Calculated properties

SnSeS in Imma / GGA-PBE / mixing energy relative to SnS2 and SnSe2 in the Fd-3m structure: 3.518 meV atom⁻¹
Sn2SeS3 in R-3m, No. 166 / DFT-LDA (remark: doubtful: it includes the strain energy of another functional's geometry) / mixing energy relative to SnS2 and SnSe2 in the Fd-3m structure: 1.141 meV atom⁻¹